r²SCAN+rVV10 run on Zr4NbTe4 [I4/m], (110) surface finished: E_vac − E_F = 3.50 eV
DFT (r2SCAN) run on ZrTa3C4(01-18) surface [R-3m, #166] finished: E_vac − E_F = 3.40 eV